Calculated properties

When the (11-20) surface of MoTiCS [P-6m2, no. 187] (6.4 Å film) is calculated with DFT (PBE), the avg. NN distance r$_{NN}$ is 2.130 Å, the z$_{max}$ − z$_{min}$ of the slab's atomic positions is 7.670 Å and the minimum atomic pair distance r$_{min}$ is 1.964 Å.